First-principles data

compound & space group & method & u$_{rms}$(O) along a at 298 K [Å] & O rms displacement from equilibrium along b, ⟨u_b²⟩^(1/2), at 298 K [Å] & r.m.s. amplitude of thermal vibration of O along the c-axis at T = 298 K [Å] \\
\hline
La$_{2}$Cu$_{2}$O$_{5}$ & C2/m, No. 12 & r²SCAN & 0.086 & 0.081 & 0.090 \\